Relaxed structures from a DFT study of Mg substituting for Ru at the coincidence interface of RuAl(110) with Ti-terminated TiN(111)

They can include metastable forms and reference structures, such as a clean host or a free molecule. Learned potentials proposed many of the starting structures, and made any amorphous part.

A periodic cell (Al78MgN63Ru77Ti84), relaxed in r2SCAN with the first 68 atoms held:
303
Lattice="-2.9827 8.4365 0 -17.8964 -4.2182 0 0.049 0.2962 22.4024" pbc="T T T"
N -12.57 -0.913 18.349
N -15.535 -0.338 18.343
N -14.607 4.693 18.337
N -14.542 -3.151 18.364
N -17.485 -2.55 18.403
N -9.612 -1.518 18.416
N -18.515 0.248 18.357
N -7.617 0.705 18.439
N -10.617 1.309 18.4
N -13.598 1.882 18.378
N -16.556 2.457 18.387
N -19.497 3.048 18.406
N -8.658 3.514 18.415
N -11.647 4.104 18.364
N -3.623 5.074 18.389
N -6.622 5.694 18.447
N -4.571 7.875 18.431
N -4.587 0.071 18.464
N -2.596 2.283 18.455
N -5.631 2.909 18.454
N -9.627 6.313 18.472
Ti -12.896 -2.577 19.523
Ti -15.791 -1.997 19.533
Ti -11.995 2.434 19.497
Ti -0.883 2.808 19.515
Ti -14.958 3.036 19.514
Ti -12.997 5.222 19.54
Ti -4.922 6.165 19.546
Ti -7.98 -0.923 19.558
Ti -10.929 -0.317 19.562
Ti -13.887 0.222 19.587
Ti -2.849 0.608 19.623
Ti -16.855 0.752 19.596
Ti -5.904 1.201 19.615
Ti -8.972 1.828 19.593
Ti -3.946 3.429 19.582
Ti -17.883 3.623 19.553
Ti -7.011 4.033 19.61
Ti -10.038 4.619 19.611
Ti -1.94 5.539 19.564
Ti -7.95 6.827 19.589
Ti -2.895 8.449 19.572
Ru -15.34 4.634 21.64
Ru -18.453 4.808 21.649
Ru -12.335 0.42 21.672
Ru -9.36 0.365 21.673
Ru -15.378 0.53 21.69
Ru -18.414 0.641 21.697
Ru -0.652 0.641 21.748
Ru -12.19 4.625 21.726
Ru -3.452 4.836 21.716
Ru -6.486 0.363 21.788
Ru -9.165 4.659 21.817
Ru -6.302 4.822 21.774
Al -10.859 -1.746 21.929
Al -13.932 -1.593 21.899
Al -17.003 -1.483 21.92
Ru -3.638 0.549 21.852
Al -13.752 2.548 21.922
Al -10.732 2.527 21.921
Al -16.845 2.63 21.941
Al -7.798 2.546 21.99
Al -4.996 2.647 22.024
Al -2.088 2.718 21.974
Al -19.919 2.755 21.967
Al -10.791 6.669 22.092
Al -4.99 6.977 22.1
Al -7.888 6.814 22.215
Al -16.959 -3.944 1.53
Ru -15.451 -1.872 1.531
Ru -12.427 -1.931 1.524
Al -13.908 0.195 1.482
Al -10.913 0.16 1.502
Al -16.955 0.255 1.482
Ru -15.403 2.321 1.543
Al -16.917 4.442 1.492
Al -13.891 4.387 1.511
Al -2.037 4.49 1.539
Ru -9.43 -1.962 1.605
Ru -18.451 -1.836 1.582
Al -7.947 0.178 1.578
Al -2.052 0.274 1.619
Ru -12.387 2.281 1.554
Ru -9.418 2.285 1.599
Ru -6.465 2.319 1.643
Ru -18.432 2.372 1.557
Ru -3.515 2.362 1.631
Al -10.893 4.371 1.606
Al -4.971 4.459 1.619
Ru -3.512 6.606 1.636
Al -5.018 0.225 1.675
Al -7.907 4.41 1.665
Ru -9.441 6.498 1.733
Ru -6.464 6.572 1.739
Al -13.927 -1.892 3.646
Ru -18.431 0.238 3.637
Ru -15.461 0.222 3.558
Ru -12.426 0.206 3.607
Ru -9.415 0.203 3.631
Ru -15.415 4.431 3.625
Ru -18.412 4.453 3.627
Al -16.938 -1.884 3.67
Al -10.942 -1.902 3.691
Ru -6.479 0.213 3.743
Ru -0.523 0.24 3.686
Al -19.901 2.349 3.718
Al -16.929 2.344 3.661
Al -13.922 2.319 3.665
Al -10.934 2.315 3.712
Al -2.017 2.343 3.735
Ru -12.439 4.414 3.678
Ru -9.448 4.422 3.735
Ru -6.457 4.444 3.75
Ru -3.495 4.456 3.705
Ru -3.501 0.234 3.751
Al -7.951 2.33 3.761
Al -4.986 2.335 3.776
Al -10.956 6.523 3.782
Al -7.964 6.546 3.837
Al -4.972 6.561 3.804
Al -14.023 0.222 5.551
Al -10.857 0.232 5.609
Ru -15.436 -1.894 5.746
Al -16.931 0.219 5.691
Al -16.917 4.45 5.731
Ru -18.409 -1.902 5.812
Ru -9.462 -1.874 5.841
Ru -12.436 -1.822 5.824
Al -7.973 0.236 5.826
Al -1.995 0.217 5.832
Ru -18.415 2.319 5.8
Ru -15.444 2.34 5.762
Ru -9.456 2.352 5.845
Al -19.896 4.432 5.759
Al -13.94 4.45 5.771
Al -10.972 4.442 5.816
Al -2.003 4.427 5.787
Al -7.97 4.452 5.847
Al -4.989 0.227 5.87
Ru -12.454 2.28 5.851
Ru -6.473 2.341 5.892
Ru -3.491 2.322 5.873
Al -4.973 4.437 5.851
Ru -3.48 6.539 5.861
Ru -9.472 6.566 5.9
Ru -6.467 6.552 5.902
Mg -12.448 0.255 7.734
Al -14.009 -1.978 7.827
Ru -15.374 0.217 7.765
Al -10.873 -1.954 7.936
Al -16.874 -1.932 7.878
Ru -18.385 0.168 7.867
Ru -0.478 0.17 7.918
Ru -9.558 0.282 7.912
Al -16.935 2.317 7.882
Al -14.073 2.464 7.878
Al -10.906 2.489 7.935
Ru -18.418 4.385 7.872
Ru -12.466 4.446 7.945
Ru -15.457 4.498 7.887
Ru -3.466 0.213 7.98
Ru -6.5 0.264 7.99
Al -19.881 2.267 7.965
Al -4.979 2.327 8.021
Al -1.957 2.283 7.972
Al -8.004 2.386 8.004
Ru -3.469 4.398 7.952
Ru -9.481 4.533 7.956
Ru -6.489 4.459 7.965
Al -4.959 6.52 8.004
Al -10.996 6.609 8.009
Al -7.97 6.599 8.019
Al -16.869 0.115 9.794
Al -14.086 0.285 9.799
Al -10.937 0.428 9.95
Al -19.776 4.344 9.938
Al -1.928 4.305 9.944
Al -16.893 4.432 9.885
Al -1.853 0.114 9.994
Al -4.928 0.22 10.016
Al -8.019 0.367 9.983
Al -5.004 4.429 9.973
Al -14.064 4.526 9.96
Al -11.093 4.543 10.005
Al -8.068 4.538 9.992
Ru -15.251 -1.915 10.056
Ru -12.417 -1.635 10.086
Ru -15.558 2.3 10.131
Ru -12.653 2.351 10.088
Ru -18.209 -2.002 10.157
Ru -18.407 2.227 10.191
Ru -9.615 2.484 10.19
Ru -3.435 6.418 10.219
Ru -6.461 6.539 10.227
Ru -9.511 6.656 10.241
Ru -9.516 -1.767 10.259
Ru -3.389 2.253 10.266
Ru -6.501 2.419 10.271
Ti -12.911 -2.591 12.253
Ti -15.998 -1.995 12.303
Ti -11.793 2.432 12.299
Ti -1.044 2.822 12.339
Ti -14.823 3.022 12.32
Ti -17.875 3.618 12.329
Ti -12.848 5.226 12.348
Ti -1.998 5.732 12.35
Ti -4.981 6.303 12.321
Ti -7.948 6.834 12.329
Ti -7.917 -1.066 12.358
Ti -10.861 -0.47 12.403
Ti -13.865 0.217 12.363
Ti -3.064 0.615 12.383
Ti -16.908 0.882 12.367
Ti -5.96 1.196 12.39
Ti -8.84 1.822 12.389
Ti -3.955 3.431 12.36
Ti -6.881 4.017 12.4
Ti -9.841 4.619 12.424
Ti -3.055 8.462 12.402
N -14.251 -1.471 13.447
N -11.229 -2.098 13.485
N -17.262 -0.825 13.482
N -9.235 0.132 13.516
N -12.2 0.742 13.46
N -1.368 1.167 13.511
N -15.207 1.352 13.472
N -4.312 1.769 13.55
N -18.209 1.976 13.521
N -13.173 3.534 13.499
N -2.338 4.005 13.507
N -16.196 4.147 13.46
N -5.281 4.596 13.526
N -19.232 4.765 13.456
N -8.235 5.171 13.538
N -11.21 5.745 13.527
N -6.281 -0.469 13.569
N -7.229 2.361 13.578
N -10.186 2.947 13.553
N -3.319 6.805 13.558
N -6.301 7.393 13.573
Ti -14.578 -3.139 14.638
Ti -17.562 -2.525 14.687
Ti -9.562 -1.548 14.714
Ti -12.57 -0.943 14.68
Ti -15.571 -0.326 14.674
Ti -18.564 0.296 14.698
Ti -7.613 0.675 14.748
Ti -10.569 1.274 14.702
Ti -13.535 1.86 14.664
Ti -2.641 2.296 14.72
Ti -16.529 2.48 14.678
Ti -19.519 3.112 14.705
Ti -11.558 4.088 14.73
Ti -14.565 4.699 14.685
Ti -3.639 5.133 14.716
Ti -6.613 5.71 14.725
Ti -9.571 6.294 14.736
Ti -4.629 7.93 14.747
Ti -4.639 0.085 14.771
Ti -5.605 2.892 14.758
Ti -8.568 3.497 14.768
N -12.904 -2.611 15.909
N -15.88 -2.01 15.92
N -10.918 -0.394 15.942
N -13.9 0.202 15.912
N -16.878 0.804 15.926
N -11.91 2.412 15.939
N -14.893 3.009 15.917
N -17.87 3.622 15.93
N -12.906 5.231 15.942
N -7.928 -0.991 15.986
N -2.969 0.623 15.993
N -5.946 1.225 16.009
N -8.924 1.82 15.983
N -0.975 2.821 15.954
N -3.963 3.43 15.982
N -6.941 4.042 16
N -9.922 4.64 15.984
N -1.968 5.635 15.956
N -4.955 6.248 15.988
N -7.932 6.849 16.007
N -2.961 8.449 15.959
Ti -14.212 -1.469 17.145
Ti -11.239 -2.058 17.175
Ti -17.204 -0.877 17.166
Ti -6.28 -0.45 17.242
Ti -9.279 0.164 17.219
Ti -12.259 0.758 17.186
Ti -1.29 1.139 17.227
Ti -15.221 1.344 17.192
Ti -18.197 1.92 17.197
Ti -7.268 2.356 17.243
Ti -10.27 2.962 17.192
Ti -13.265 3.555 17.151
Ti -2.312 3.94 17.207
Ti -16.231 4.16 17.155
Ti -5.303 4.564 17.237
Ti -19.193 4.758 17.193
Ti -11.268 5.779 17.225
Ti -3.268 6.755 17.213
Ti -6.264 7.377 17.246
Ti -4.266 1.754 17.272
Ti -8.294 5.192 17.259

A periodic cell (Al78MgN63Ru77Ti84), relaxed in r2SCAN with the first 68 atoms held:
303
Lattice="-2.9827 8.4365 0 -17.8964 -4.2182 0 0.049 0.2962 22.4024" pbc="T T T"
N -12.57 -0.913 18.349
N -15.535 -0.338 18.343
N -14.607 4.693 18.337
N -14.542 -3.151 18.364
N -17.485 -2.55 18.403
N -9.612 -1.518 18.416
N -18.515 0.248 18.357
N -7.617 0.705 18.439
N -10.617 1.309 18.4
N -13.598 1.882 18.378
N -16.556 2.457 18.387
N -19.497 3.048 18.406
N -8.658 3.514 18.415
N -11.647 4.104 18.364
N -3.623 5.074 18.389
N -6.622 5.694 18.447
N -4.571 7.875 18.431
N -4.587 0.071 18.464
N -2.596 2.283 18.455
N -5.631 2.909 18.454
N -9.627 6.313 18.472
Ti -12.896 -2.577 19.523
Ti -15.791 -1.997 19.533
Ti -11.995 2.434 19.497
Ti -0.883 2.808 19.515
Ti -14.958 3.036 19.514
Ti -12.997 5.222 19.54
Ti -4.922 6.165 19.546
Ti -7.98 -0.923 19.558
Ti -10.929 -0.317 19.562
Ti -13.887 0.222 19.587
Ti -2.849 0.608 19.623
Ti -16.855 0.752 19.596
Ti -5.904 1.201 19.615
Ti -8.972 1.828 19.593
Ti -3.946 3.429 19.582
Ti -17.883 3.623 19.553
Ti -7.011 4.033 19.61
Ti -10.038 4.619 19.611
Ti -1.94 5.539 19.564
Ti -7.95 6.827 19.589
Ti -2.895 8.449 19.572
Ru -15.34 4.634 21.64
Ru -18.453 4.808 21.649
Ru -12.335 0.42 21.672
Ru -9.36 0.365 21.673
Ru -15.378 0.53 21.69
Ru -18.414 0.641 21.697
Ru -0.652 0.641 21.748
Ru -12.19 4.625 21.726
Ru -3.452 4.836 21.716
Ru -6.486 0.363 21.788
Ru -9.165 4.659 21.817
Ru -6.302 4.822 21.774
Al -10.859 -1.746 21.929
Al -13.932 -1.593 21.899
Al -17.003 -1.483 21.92
Ru -3.638 0.549 21.852
Al -13.752 2.548 21.922
Al -10.732 2.527 21.921
Al -16.845 2.63 21.941
Al -7.798 2.546 21.99
Al -4.996 2.647 22.024
Al -2.088 2.718 21.974
Al -19.919 2.755 21.967
Al -10.791 6.669 22.092
Al -4.99 6.977 22.1
Al -7.888 6.814 22.215
Al -16.956 -3.959 1.534
Ru -15.446 -1.887 1.526
Ru -12.426 -1.943 1.523
Al -10.911 0.15 1.503
Al -16.938 0.24 1.505
Al -13.91 0.182 1.487
Ru -15.4 2.302 1.539
Al -16.919 4.428 1.484
Al -13.891 4.374 1.502
Al -2.032 4.477 1.543
Ru -9.431 -1.969 1.599
Ru -18.444 -1.85 1.582
Al -7.959 0.169 1.598
Al -2.046 0.262 1.625
Ru -12.387 2.266 1.552
Ru -9.419 2.272 1.591
Ru -6.465 2.308 1.639
Ru -3.512 2.349 1.626
Ru -18.427 2.355 1.558
Al -10.888 4.36 1.594
Al -4.969 4.447 1.624
Ru -3.509 6.592 1.637
Al -5.018 0.214 1.674
Al -7.903 4.4 1.662
Ru -9.442 6.487 1.732
Ru -6.461 6.56 1.737
Al -13.927 -1.918 3.638
Ru -18.422 0.209 3.645
Ru -15.422 0.198 3.6
Ru -12.424 0.182 3.608
Ru -18.403 4.422 3.629
Ru -15.419 4.404 3.615
Al -16.907 -1.905 3.654
Al -10.943 -1.93 3.676
Ru -9.451 0.178 3.664
Ru -6.479 0.192 3.741
Ru -3.498 0.208 3.749
Ru -0.51 0.214 3.694
Al -19.895 2.32 3.723
Al -16.92 2.306 3.657
Al -13.92 2.295 3.652
Al -10.93 2.292 3.698
Al -7.973 2.301 3.733
Al -2.015 2.317 3.726
Ru -12.432 4.392 3.661
Ru -9.449 4.403 3.726
Ru -3.488 4.436 3.709
Al -4.981 2.316 3.762
Ru -6.46 4.424 3.753
Al -10.959 6.512 3.773
Al -7.961 6.526 3.835
Al -4.967 6.537 3.81
Al -16.915 0.179 5.698
Al -13.933 0.19 5.669
Al -10.94 0.204 5.72
Al -16.911 4.398 5.733
Al -13.938 4.414 5.741
Ru -18.364 -1.945 5.77
Ru -15.409 -1.935 5.752
Ru -12.432 -1.915 5.759
Ru -9.47 -1.905 5.828
Al -7.982 0.201 5.811
Al -1.991 0.183 5.84
Ru -18.397 2.274 5.801
Ru -15.43 2.296 5.755
Ru -12.451 2.314 5.771
Ru -9.467 2.324 5.834
Ru -6.513 2.314 5.837
Al -19.869 4.384 5.774
Al -10.964 4.424 5.802
Al -7.985 4.434 5.849
Al -1.998 4.384 5.804
Al -4.981 0.202 5.873
Ru -3.489 2.291 5.853
Al -4.973 4.406 5.858
Ru -9.475 6.538 5.89
Ru -6.469 6.528 5.904
Ru -3.47 6.499 5.87
Al -13.892 -1.937 7.833
Ru -15.425 0.15 7.771
Ru -12.452 0.227 7.767
Al -1.866 2.248 7.829
Al -13.987 2.314 7.845
Al -16.86 -1.991 7.882
Al -10.951 -1.888 7.901
Ru -18.358 0.122 7.874
Ru -0.46 0.116 7.93
Ru -9.487 0.25 7.89
Al -16.908 2.274 7.886
Al -5.082 2.301 7.881
Al -11.01 2.358 7.902
Ru -18.375 4.365 7.885
Ru -15.421 4.413 7.86
Ru -12.48 4.442 7.902
Ru -6.51 0.219 7.967
Ru -3.458 0.229 8.044
Al -19.853 2.223 7.964
Al -8.008 2.347 7.988
Ru -3.476 4.31 8.012
Ru -6.509 4.433 7.964
Ru -9.511 4.45 7.958
Al -7.989 6.55 8.009
Al -4.96 6.477 7.999
Al -10.994 6.558 7.99
Al -13.948 0.191 9.695
Al -16.832 0.033 9.829
Al -11.051 0.34 9.803
Al -19.753 4.284 9.946
Al -16.822 4.382 9.892
Al -14.03 4.467 9.917
Al -1.752 -0.051 10.034
Al -5.078 0.107 10.009
Al -8.023 0.318 9.968
Mg -3.413 2.211 10.04
Al -1.786 4.344 9.954
Al -11.127 4.468 9.989
Al -8.085 4.461 9.999
Al -5.131 4.462 10.004
Ru -15.225 -1.976 10.065
Ru -12.372 -1.789 10.114
Ru -15.521 2.193 10.144
Ru -12.671 2.346 10.09
Ru -18.239 -2.074 10.169
Ru -9.504 -1.785 10.233
Ru -18.344 2.228 10.182
Ru -9.657 2.381 10.172
Ru -6.503 2.362 10.249
Ru -3.404 6.293 10.227
Ru -9.541 6.548 10.24
Ru -6.489 6.549 10.228
Ti -12.956 -2.576 12.302
Ti -15.999 -1.986 12.297
Ti -13.889 0.236 12.321
Ti -11.799 2.44 12.302
Ti -14.827 3.025 12.302
Ti -17.898 3.639 12.338
Ti -12.867 5.233 12.316
Ti -4.977 6.305 12.328
Ti -7.956 6.835 12.336
Ti -7.923 -1.062 12.355
Ti -10.87 -0.448 12.352
Ti -3.038 0.591 12.425
Ti -16.914 0.899 12.372
Ti -5.955 1.215 12.403
Ti -8.836 1.847 12.365
Ti -1.037 2.841 12.366
Ti -3.963 3.501 12.448
Ti -6.877 4.041 12.421
Ti -9.847 4.627 12.408
Ti -1.999 5.731 12.356
Ti -3.059 8.471 12.406
N -12.21 0.746 13.44
N -16.263 -3.657 13.466
N -11.238 -2.08 13.472
N -14.27 -1.445 13.452
N -17.262 -0.815 13.49
N -9.24 0.145 13.491
N -1.36 1.174 13.529
N -15.214 1.367 13.469
N -4.307 1.782 13.541
N -18.213 1.987 13.528
N -10.189 2.956 13.547
N -13.179 3.544 13.495
N -2.326 4.018 13.537
N -16.206 4.152 13.458
N -5.282 4.61 13.549
N -8.237 5.177 13.541
N -11.22 5.751 13.513
N -6.284 -0.46 13.562
N -7.232 2.371 13.583
N -3.318 6.815 13.566
N -6.299 7.402 13.576
Ti -14.587 -3.132 14.645
Ti -17.56 -2.518 14.696
Ti -9.574 -1.54 14.698
Ti -12.573 -0.926 14.672
Ti -15.569 -0.315 14.671
Ti -18.574 0.304 14.705
Ti -7.616 0.68 14.741
Ti -10.566 1.278 14.687
Ti -13.542 1.866 14.655
Ti -2.648 2.301 14.732
Ti -16.531 2.497 14.679
Ti -19.521 3.12 14.714
Ti -11.566 4.097 14.722
Ti -14.566 4.703 14.67
Ti -3.633 5.137 14.727
Ti -6.607 5.718 14.738
Ti -9.574 6.301 14.731
Ti -4.637 0.103 14.768
Ti -5.598 2.893 14.763
Ti -8.571 3.506 14.766
Ti -4.629 7.935 14.759
N -12.904 -2.603 15.907
N -15.882 -2.001 15.925
N -10.921 -0.388 15.932
N -13.901 0.21 15.91
N -16.879 0.81 15.93
N -11.911 2.416 15.932
N -14.892 3.016 15.915
N -17.872 3.628 15.934
N -12.909 5.238 15.934
N -7.934 -0.987 15.979
N -2.971 0.627 15.998
N -5.949 1.227 16.01
N -8.929 1.823 15.977
N -0.976 2.825 15.959
N -3.961 3.433 15.991
N -6.943 4.045 16.003
N -9.925 4.645 15.98
N -1.966 5.644 15.967
N -4.955 6.253 15.998
N -7.935 6.853 16.006
N -2.961 8.454 15.966
Ti -14.213 -1.464 17.144
Ti -13.265 3.559 17.149
Ti -11.239 -2.056 17.17
Ti -17.203 -0.873 17.171
Ti -6.282 -0.45 17.24
Ti -9.281 0.165 17.214
Ti -12.26 0.76 17.182
Ti -1.289 1.142 17.232
Ti -15.221 1.347 17.19
Ti -18.194 1.924 17.202
Ti -7.272 2.357 17.242
Ti -10.272 2.963 17.189
Ti -2.31 3.943 17.215
Ti -16.23 4.163 17.154
Ti -5.304 4.567 17.242
Ti -19.191 4.76 17.197
Ti -11.268 5.782 17.222
Ti -3.27 6.757 17.219
Ti -4.268 1.755 17.278
Ti -8.297 5.195 17.262
Ti -6.267 7.38 17.25

A periodic cell (Al78MgN63Ru77Ti84), relaxed in r2SCAN with the first 68 atoms held:
303
Lattice="-2.9827 8.4365 0 -17.8964 -4.2182 0 0.049 0.2962 22.4024" pbc="T T T"
N -12.57 -0.913 18.349
N -15.535 -0.338 18.343
N -14.607 4.693 18.337
N -14.542 -3.151 18.364
N -17.485 -2.55 18.403
N -9.612 -1.518 18.416
N -18.515 0.248 18.357
N -7.617 0.705 18.439
N -10.617 1.309 18.4
N -13.598 1.882 18.378
N -16.556 2.457 18.387
N -19.497 3.048 18.406
N -8.658 3.514 18.415
N -11.647 4.104 18.364
N -3.623 5.074 18.389
N -6.622 5.694 18.447
N -4.571 7.875 18.431
N -4.587 0.071 18.464
N -2.596 2.283 18.455
N -5.631 2.909 18.454
N -9.627 6.313 18.472
Ti -12.896 -2.577 19.523
Ti -15.791 -1.997 19.533
Ti -11.995 2.434 19.497
Ti -0.883 2.808 19.515
Ti -14.958 3.036 19.514
Ti -12.997 5.222 19.54
Ti -4.922 6.165 19.546
Ti -7.98 -0.923 19.558
Ti -10.929 -0.317 19.562
Ti -13.887 0.222 19.587
Ti -2.849 0.608 19.623
Ti -16.855 0.752 19.596
Ti -5.904 1.201 19.615
Ti -8.972 1.828 19.593
Ti -3.946 3.429 19.582
Ti -17.883 3.623 19.553
Ti -7.011 4.033 19.61
Ti -10.038 4.619 19.611
Ti -1.94 5.539 19.564
Ti -7.95 6.827 19.589
Ti -2.895 8.449 19.572
Ru -15.34 4.634 21.64
Ru -18.453 4.808 21.649
Ru -12.335 0.42 21.672
Ru -9.36 0.365 21.673
Ru -15.378 0.53 21.69
Ru -18.414 0.641 21.697
Ru -0.652 0.641 21.748
Ru -12.19 4.625 21.726
Ru -3.452 4.836 21.716
Ru -6.486 0.363 21.788
Ru -9.165 4.659 21.817
Ru -6.302 4.822 21.774
Al -10.859 -1.746 21.929
Al -13.932 -1.593 21.899
Al -17.003 -1.483 21.92
Ru -3.638 0.549 21.852
Al -13.752 2.548 21.922
Al -10.732 2.527 21.921
Al -16.845 2.63 21.941
Al -7.798 2.546 21.99
Al -4.996 2.647 22.024
Al -2.088 2.718 21.974
Al -19.919 2.755 21.967
Al -10.791 6.669 22.092
Al -4.99 6.977 22.1
Al -7.888 6.814 22.215
Al -16.952 -3.948 1.53
Ru -15.447 -1.876 1.533
Ru -12.427 -1.934 1.523
Al -16.934 0.25 1.504
Al -13.911 0.191 1.489
Al -10.922 0.161 1.486
Ru -15.398 2.312 1.54
Al -16.919 4.437 1.486
Al -13.89 4.384 1.504
Al -2.032 4.486 1.543
Ru -9.431 -1.958 1.6
Ru -18.441 -1.835 1.583
Al -7.957 0.181 1.592
Al -2.034 0.271 1.601
Ru -12.389 2.278 1.553
Ru -9.417 2.289 1.601
Ru -6.463 2.318 1.643
Ru -18.426 2.365 1.558
Ru -3.51 2.358 1.631
Al -10.885 4.371 1.603
Al -4.969 4.454 1.627
Ru -3.506 6.602 1.635
Al -5.019 0.221 1.666
Al -7.904 4.408 1.671
Ru -9.443 6.495 1.732
Ru -6.46 6.561 1.74
Al -13.925 -1.897 3.642
Ru -18.415 0.232 3.642
Ru -15.422 0.215 3.605
Ru -12.427 0.203 3.608
Ru -9.478 0.202 3.629
Ru -18.404 4.445 3.632
Ru -15.419 4.422 3.617
Al -16.92 -1.884 3.676
Al -10.949 -1.912 3.677
Ru -6.476 0.212 3.729
Ru -3.462 0.229 3.708
Ru -0.504 0.237 3.687
Al -19.893 2.34 3.72
Al -16.918 2.328 3.653
Al -13.917 2.316 3.656
Al -10.935 2.324 3.704
Al -2 2.342 3.736
Ru -12.433 4.418 3.665
Ru -9.441 4.422 3.739
Ru -3.487 4.448 3.709
Al -7.954 2.319 3.766
Al -4.983 2.328 3.787
Ru -6.457 4.432 3.761
Al -10.954 6.536 3.782
Al -7.959 6.543 3.839
Al -4.957 6.546 3.805
Al -16.916 0.203 5.703
Al -13.926 0.221 5.678
Al -10.936 0.239 5.725
Al -8.064 0.232 5.687
Al -4.888 0.222 5.735
Al -16.908 4.432 5.734
Al -13.941 4.443 5.747
Ru -18.386 -1.913 5.818
Ru -15.41 -1.905 5.754
Ru -12.434 -1.882 5.764
Ru -9.479 -1.871 5.828
Al -1.981 0.207 5.826
Ru -18.393 2.311 5.797
Ru -15.434 2.324 5.753
Ru -12.45 2.348 5.778
Ru -9.471 2.363 5.842
Al -19.879 4.421 5.775
Al -1.984 4.42 5.784
Al -10.967 4.47 5.811
Ru -3.466 2.318 5.871
Al -7.965 4.449 5.87
Al -4.97 4.414 5.862
Ru -6.45 6.537 5.897
Ru -3.462 6.528 5.865
Ru -6.479 2.263 5.965
Ru -9.465 6.629 5.951
Al -13.884 -1.895 7.833
Ru -15.42 0.187 7.774
Ru -12.432 0.264 7.783
Al -13.997 2.334 7.845
Al -16.859 -1.948 7.887
Al -10.95 -1.855 7.908
Ru -18.369 0.162 7.869
Ru -0.472 0.167 7.929
Ru -9.399 0.293 7.918
Al -16.917 2.306 7.888
Al -10.996 2.397 7.91
Ru -18.376 4.408 7.88
Ru -15.429 4.444 7.866
Ru -12.504 4.443 7.918
Ru -3.524 0.201 7.975
Mg -6.479 0.253 7.958
Al -19.838 2.3 7.964
Al -1.952 2.279 7.974
Al -4.846 2.422 8.022
Al -8.107 2.492 8.021
Ru -6.464 4.403 7.997
Ru -3.425 4.442 7.955
Ru -9.527 4.533 7.969
Al -11.097 6.5 7.988
Al -7.869 6.462 8.015
Al -4.956 6.514 8.002
Al -13.945 0.238 9.7
Al -16.846 0.078 9.814
Al -11.028 0.389 9.813
Al -19.751 4.346 9.938
Al -16.841 4.412 9.891
Al -14.053 4.502 9.935
Al -1.863 0.109 9.994
Al -1.893 4.316 9.95
Al -4.959 4.422 9.984
Al -11.123 4.538 10.003
Al -8.117 4.545 10.007
Ru -15.214 -1.928 10.063
Ru -12.365 -1.738 10.127
Al -4.773 0.204 10.145
Al -8.133 0.399 10.116
Ru -15.536 2.23 10.142
Ru -12.673 2.387 10.096
Ru -18.205 -2.019 10.163
Ru -9.495 -1.763 10.229
Ru -18.38 2.232 10.201
Ru -9.659 2.465 10.2
Ru -3.417 6.43 10.218
Ru -6.445 6.496 10.227
Ru -9.501 6.741 10.177
Ru -3.374 2.28 10.257
Ru -6.523 2.414 10.259
Ti -12.949 -2.582 12.298
Ti -16.005 -1.99 12.293
Ti -13.889 0.228 12.325
Ti -11.803 2.437 12.303
Ti -1.045 2.822 12.345
Ti -14.827 3.021 12.307
Ti -17.89 3.626 12.331
Ti -12.869 5.226 12.328
Ti -4.976 6.294 12.33
Ti -7.944 6.826 12.34
Ti -7.929 -1.066 12.376
Ti -10.872 -0.453 12.354
Ti -3.052 0.612 12.405
Ti -16.918 0.889 12.367
Ti -5.969 1.181 12.391
Ti -8.849 1.836 12.41
Ti -3.946 3.429 12.38
Ti -6.876 4.005 12.378
Ti -9.848 4.618 12.428
Ti -2 5.736 12.355
Ti -3.056 8.463 12.401
N -12.212 0.742 13.441
N -11.239 -2.084 13.476
N -14.268 -1.452 13.451
N -17.266 -0.821 13.485
N -9.243 0.134 13.512
N -1.364 1.166 13.519
N -15.216 1.359 13.468
N -18.214 1.98 13.526
N -13.181 3.54 13.5
N -2.337 4.007 13.513
N -16.206 4.146 13.461
N -5.282 4.591 13.529
N -19.241 4.772 13.461
N -8.235 5.166 13.536
N -11.224 5.743 13.521
N -6.282 -0.474 13.568
N -4.315 1.763 13.552
N -7.23 2.359 13.58
N -10.196 2.956 13.558
N -3.321 6.805 13.562
N -6.304 7.389 13.573
Ti -14.586 -3.135 14.643
Ti -17.566 -2.523 14.687
Ti -9.576 -1.546 14.704
Ti -12.574 -0.931 14.673
Ti -15.573 -0.322 14.669
Ti -18.568 0.299 14.702
Ti -10.574 1.275 14.696
Ti -13.542 1.862 14.657
Ti -2.641 2.295 14.728
Ti -16.534 2.489 14.677
Ti -19.524 3.113 14.708
Ti -11.565 4.093 14.727
Ti -14.569 4.7 14.675
Ti -3.639 5.131 14.721
Ti -6.615 5.703 14.721
Ti -9.578 6.293 14.735
Ti -4.644 0.082 14.776
Ti -7.613 0.673 14.753
Ti -5.607 2.891 14.756
Ti -8.569 3.502 14.767
Ti -4.63 7.927 14.753
N -12.907 -2.606 15.908
N -15.883 -2.005 15.922
N -10.922 -0.392 15.936
N -13.903 0.206 15.91
N -16.88 0.806 15.927
N -11.913 2.412 15.936
N -14.895 3.013 15.916
N -17.873 3.625 15.932
N -12.912 5.234 15.939
N -7.933 -0.993 15.983
N -2.971 0.621 15.995
N -5.948 1.224 16.009
N -8.929 1.821 15.982
N -0.976 2.822 15.957
N -3.964 3.428 15.984
N -6.942 4.039 16.001
N -9.926 4.64 15.983
N -1.97 5.636 15.959
N -4.958 6.247 15.989
N -7.934 6.845 16.006
N -2.963 8.45 15.962
Ti -14.213 -1.466 17.144
Ti -11.242 -2.057 17.173
Ti -17.205 -0.876 17.168
Ti -6.281 -0.451 17.244
Ti -9.281 0.164 17.216
Ti -12.262 0.758 17.184
Ti -1.291 1.139 17.229
Ti -15.222 1.345 17.19
Ti -18.197 1.922 17.198
Ti -7.271 2.355 17.243
Ti -10.273 2.962 17.193
Ti -13.266 3.556 17.15
Ti -2.312 3.941 17.21
Ti -16.231 4.162 17.155
Ti -5.304 4.564 17.237
Ti -19.194 4.758 17.194
Ti -11.269 5.781 17.225
Ti -3.269 6.754 17.215
Ti -6.265 7.377 17.249
Ti -4.268 1.753 17.273
Ti -8.296 5.193 17.259
